Simulation summary

| formula | symmetry | system | theory | result |
|---|---|---|---|---|
| beta-Ga2O3 | C2/m | Be on Ga's site next to a vacancy of O | r2SCAN | metastable transition level ε(1+/0) measured from the VBM 3.17 eV; metastable transition level ε(0/1-) measured from the VBM 2.11 eV |
| CGaMo2 MAX phase | - | (0001) slab, outermost layer Mo, subsurface C | r2SCAN | work function φ 4.65 eV |
| LiSr2Si3 | Fddd | (001) surface, ending in LiSi3 over 2 Sr | r2SCAN | work function φ 4.06 eV |
| AgAlMg2Se4 | I-42m | (101) slab, outermost layer a half-occupied layer of Ag, subsurface Se, from the bulk band edges | HSE06 | ionization potential 6.46 eV |